transition-state theory on HSE06-D3(BJ) on r2SCAN+rVV10 geometries run on one Xe atom on free-standing monolayer h-BN with a six-atom hole (one ring) whose 6 rim atoms each carry one H (remark: not checked against measurements; rough, by a factor of ten or more; no tunnelling) finished: log10(rate/s⁻¹) for single-pore barrier crossing from the gas (p = 1 bar, T = 25 °C) = -44.1, log10(rate/s⁻¹) for single-pore barrier crossing from the gas (p = 1 bar, T = 400 °C) = -16.3
DLPNO-CCSD(T)/CBS//B3LYP-D4 plus ωB97M-V/SMD solvation run on Si–F bond cleavage in Si(OH)2F-F by H2O in aqueous solution, 3 further explicit waters, in pure water, an alternative to the lowest path found, associative path (remark: this method missed its lab check) finished: Gibbs free energy barrier at 25 °C (largest rise from the reactants or any preceding minimum) = 64.0 kJ/mol
DFT (r2SCAN) run on reduced-density amorphous InGaZnO4 (ρ = 5.53 g cm⁻³), Zn atom (neighbours O at 1.92, 1.99 and 2.06 Å; H at 1.66 Å; nearest metal Zn at 3.21 Å; 1.66 Å from the defect) at an O vacancy holding one H (charge -1; as H on metal; the missing O was bonded to 1 In, 1 Ga and 2 Zn; nearest metals Zn at 1.9 Å, Ga at 1.9 Å, In at 2.3 Å, Zn at 2.4 Å and Ga at 3.5 Å) (remark: such values missed their lab check; a learned potential made the glass; it may ionize in a larger cell; metals trap two of the electrons, and in HSE06 such forms are almost never as stable as charge +1) finished: C_Q(⁶⁷Zn) = -13.9 MHz, η (EFG) = 0.46
HISS run on monoclinic hafnium oxide, Ti_i, net spin 1 μB at charge +1 and 0 μB at charge 0 (remark: the spin is unsure; such values missed their lab check) finished: E_opt (vertical), electron photoionization to the conduction band from charge 0 = 1.68 eV